Calculated properties

compound; system; theory; remark; result
isolated neutral W–W atom pair; most stable electronic state found, E = 0 for the dissociated atoms; scalar-relativistic r²SCAN; "not checked against measurements; lacks spin-orbit coupling, which matters here"; "interaction energy (1.8 Å apart) -1.674 eV; interaction energy (2 Å apart) -3.509 eV"
free pair of neutral chlorine and tungsten atoms; most stable electronic state found, E = 0 for the dissociated atoms; scalar-relativistic r²SCAN; not checked against measurements; "interaction energy (0.7 Å apart) 554.7 eV; interaction energy (0.8 Å apart) 338.8 eV; interaction energy (0.9 Å apart) 209.1 eV"
free pair of neutral calcium and tantalum atoms; most stable electronic state found, E = 0 for the dissociated atoms; scalar-relativistic MP2; not checked against measurements; "interaction energy (0.4 Å apart) 3815.6 eV; interaction energy (0.45 Å apart) 2663.1 eV; interaction energy (0.5 Å apart) 1902.9 eV; interaction energy (0.6 Å apart) 1044.0 eV; interaction energy (0.7 Å apart) 609.4 eV; interaction energy (0.8 Å apart) 363.3 eV"
free pair of neutral potassium and iodine atoms; most stable electronic state found, E = 0 for the dissociated atoms; scalar-relativistic r²SCAN; not checked against measurements; "interaction energy (0.25 Å apart) 10359.3 eV; interaction energy (0.3 Å apart) 6794.9 eV; interaction energy (0.35 Å apart) 4584.7 eV; interaction energy (0.4 Å apart) 3224.3 eV; interaction energy (0.45 Å apart) 2350.5 eV; interaction energy (0.5 Å apart) 1766.6 eV"
free pair of neutral carbon and mercury atoms; most stable electronic state found, E = 0 for the dissociated atoms; scalar-relativistic MP2; not checked against measurements; "interaction energy (0.5 Å apart) 773.9 eV; interaction energy (0.6 Å apart) 436.0 eV; interaction energy (0.7 Å apart) 249.9 eV; interaction energy (0.8 Å apart) 146.9 eV; interaction energy (0.9 Å apart) 88.71 eV; interaction energy (1 Å apart) 54.62 eV"
an isolated pair of neutral O atoms; lowest electronic state found, relative to the separate atoms; scalar-relativistic CCSD(T); "not checked against measurements; less sure, as one determinant describes the pair poorly"; "interaction energy (0.3 Å apart) 687.3 eV; interaction energy (0.35 Å apart) 479.9 eV; interaction energy (0.4 Å apart) 335.0 eV; interaction energy (0.45 Å apart) 233.7 eV; interaction energy (0.5 Å apart) 163.3 eV"
free pair of neutral argon and zinc atoms; most stable electronic state found, E = 0 for the dissociated atoms; scalar-relativistic ωB97M-V; not checked against measurements; "interaction energy (3 Å apart) 0.128 eV; interaction energy (3.25 Å apart) 0.048 eV; interaction energy (3.5 Å apart) 0.011 eV"
free pair of neutral barium and osmium atoms; most stable electronic state found, E = 0 for the dissociated atoms; scalar-relativistic CCSD(T); not checked against measurements; "interaction energy (0.45 Å apart) 6179.4 eV; interaction energy (0.5 Å apart) 4455.5 eV; interaction energy (0.6 Å apart) 2470.5 eV; interaction energy (0.7 Å apart) 1424.3 eV; interaction energy (0.8 Å apart) 850.2 eV; interaction energy (0.9 Å apart) 527.2 eV"
free pair of neutral indium and lanthanum atoms; most stable electronic state found, E = 0 for the dissociated atoms; scalar-relativistic LDA; not checked against measurements; "interaction energy (1.4 Å apart) 58.50 eV; interaction energy (1.5 Å apart) 40.42 eV; interaction energy (1.6 Å apart) 27.59 eV; interaction energy (1.8 Å apart) 12.13 eV; interaction energy (2 Å apart) 4.549 eV; interaction energy (2.2 Å apart) 0.925 eV"
free pair of neutral vanadium and lutetium atoms; most stable electronic state found, E = 0 for the dissociated atoms; scalar-relativistic LDA; not checked against measurements; "interaction energy (1.3 Å apart) 25.47 eV; interaction energy (1.4 Å apart) 14.17 eV; interaction energy (1.5 Å apart) 7.256 eV; interaction energy (1.6 Å apart) 3.160 eV; interaction energy (1.8 Å apart) -0.522 eV; interaction energy (2 Å apart) -1.836 eV"
free pair of neutral potassium and gold atoms; most stable electronic state found, E = 0 for the dissociated atoms; scalar-relativistic CCSD(T); not checked against measurements; "interaction energy (0.4 Å apart) 4013.7 eV; interaction energy (0.45 Å apart) 2839.0 eV; interaction energy (0.6 Å apart) 1159.8 eV; interaction energy (0.7 Å apart) 680.2 eV; interaction energy (0.8 Å apart) 404.2 eV; interaction energy (0.9 Å apart) 247.0 eV"
free pair of neutral vanadium and bismuth atoms; most stable electronic state found, E = 0 for the dissociated atoms; scalar-relativistic LDA; not checked against measurements; "interaction energy (0.7 Å apart) 783.1 eV; interaction energy (0.8 Å apart) 470.3 eV; interaction energy (0.9 Å apart) 296.7 eV"
free pair of neutral carbon and silver atoms; most stable electronic state found, E = 0 for the dissociated atoms; scalar-relativistic MP2; not checked against measurements; "interaction energy (1 Å apart) 37.01 eV; interaction energy (1.1 Å apart) 21.99 eV; interaction energy (1.2 Å apart) 12.70 eV; interaction energy (1.3 Å apart) 6.835 eV; interaction energy (1.4 Å apart) 3.187 eV; interaction energy (1.5 Å apart) 0.986 eV"
free pair of neutral nickel and lead atoms; most stable electronic state found, E = 0 for the dissociated atoms; scalar-relativistic MP2; "not checked against measurements; lacks spin-orbit coupling, which matters here; less sure, as one determinant describes the pair poorly"; "interaction energy (1.2 Å apart) 76.31 eV; interaction energy (1.3 Å apart) 48.52 eV; interaction energy (1.4 Å apart) 28.95 eV; interaction energy (2.2 Å apart) -1.598 eV"
free pair of neutral aluminum and titanium atoms; most stable electronic state found, E = 0 for the dissociated atoms; scalar-relativistic r²SCAN; not checked against measurements; "interaction energy (0.45 Å apart) 867.9 eV; interaction energy (0.5 Å apart) 639.8 eV; interaction energy (0.6 Å apart) 376.2 eV; interaction energy (0.7 Å apart) 242.3 eV"
free pair of neutral aluminum and vanadium atoms; most stable electronic state found, E = 0 for the dissociated atoms; scalar-relativistic LDA; not checked against measurements; "interaction energy (1.6 Å apart) 3.761 eV; interaction energy (1.8 Å apart) 0.555 eV; interaction energy (2 Å apart) -1.319 eV; interaction energy (2.2 Å apart) -2.151 eV"